Within r²SCAN+rVV10, RaErAuSe3 (space group Cmcm) (remark: 4f moments left out) is found to have a net magnetization of 0.00 μ_B/atom.

Within r²SCAN+rVV10, Ag3GeS4 (space group I-42m) is found to have a net magnetization of 0.00 μ_B/atom.